First-principles data

A surface Ti atom (bonded to 2 H and 9 Ti; 0.1 Å above the adsorbate-free surface's top heavy atom) beside the adsorbed product of the step H2 → H* + H* (H2 dissociates at a bond to H) on bare Ti(0001) (coverage 0.84 per nm²) was studied in RPBE ΔSCF on r2SCAN+rVV10 geometries (remark: its lab check passed, but had no case like this; the product may have lower forms), where its Ti 2p3/2 BE (vs. EF, one-point calibration to experiment) equals 453.85 eV and its titanium 2p3/2 core-electron binding energy shift (ΔCEBE) from the same level in the substrate equals 0.11 eV.
Within r2SCAN ΔSCF on r2SCAN+rVV10 geometries, a surface Ti atom (bonded to 5 N, and to N of the adsorbate; level with the adsorbate-free surface's top heavy atom; one of 2 alike) beside the adsorbed product of the step Zr(NMe2)4 → Zr(NMe2)3* + NMe2* on bare TiN(100) (coverage 0.86 per nm²) (remark: its lab check passed, but had no case like this; the program warned about the relaxation's electronic state; its calibration, in a metal, may not carry over; the product may have lower forms) is found to have a Ti 2p3/2 BE (vs. EF, one-point calibration to experiment) of 454.72 eV.
Within PBEsol ΔSCF on r2SCAN+rVV10 geometries, a surface Ti atom (bonded to 5 O, and to C of the adsorbate; 0.9 Å below the adsorbate-free surface's top heavy atom) beside the adsorbed product of the step AlMe3 → AlMe2* + Me* on bare rutile TiO2(110) (coverage 0.87 per nm²) (remark: its lab check passed, but had no case like this; its calibration, in a metal, may not carry over; the product may have lower forms; less sure, as electrons probably drifted into a level that the hole pulls down; less sure for a transition metal in a compound) is found to have an EB(Ti 2p3/2) (adsorbate-free surface E_vac = 0, calibrated to one experimental line) of 463.08 eV.